DFT results

formula; symmetry; case; theory; remark; formation enthalpy [eV]
tetragonal SrRu2GeP; I4mm; O_i⁰, pure-element reservoirs, 25-atom supercell; TM; doubtful: it includes the strain energy of another functional's geometry; -2.83